First-principles data

r2SCAN+rVV10 run on P21/c HfO₂ co-doped with 3.12% V on the cation sublattice and 1.56% N on the anion sublattice, zero external stress, random alloy modelled by one Hf₃₁VO₆₃N SQS finished: mean BEC of V = 4.54 e, mean BEC of Hf = 5.16 e, mean BEC of O = -2.58 e, mean BEC of N = -2.11 e